the reaction cyclo[CCCCHCHCH]* → CCHCHCHCC* on Si-terminated tetragonal WSi2(112) precovered with 14.5 Si per nm² (slab area 1.24 × 10⁻¹⁴ cm² per cell) was studied in rev-vdW-DF2 (remark: the surface itself rearranges; the layer rearranges into a lower form than its reference; the search may have missed a lower arrangement of the layer), where its r‡(C–C), breaking bond equals 2.02 Å, its imaginary frequency of the transition state (magnitude, rigid slab) equals 283 cm^-1, its Bader charge on the adsorbate in the transition state (net) equals -3.00 e and its E_ZPE(TS) − E_ZPE(IS) equals -0.10 eV.